## Cl₈CrMn₂Na (space group P2/m)
r2SCAN+U results
electron effective mass m*: 1.20 m₀

## MgSe (space group R3m)
r2SCAN+rVV10 results
electron effective mass m*: 0.22 m₀

## Cl₈H₂MoRb (space group P1̄)
r2SCAN+U+rVV10 results
electron effective mass m*: 2.80 m₀

## AcAlO₆Ru (space group P3̄1c)
r2SCAN results
electron effective mass m*: 4.90 m₀

## RbNaGe2As2 (space group P3m1)
r2SCAN+rVV10 results
electron effective mass m*: 0.28 m₀

## Cl₃FNiTl₂ (space group Immm)
r2SCAN+U results
electron effective mass m*: 14.00 m₀

## Co₅O₈Rh (space group R3̄m)
r2SCAN+U results
electron effective mass m*: 1.00 m₀

## C₁₁H₁₇N₅S₂ (space group P1̄)
r2SCAN+rVV10 results
electron effective mass m*: 10.00 m₀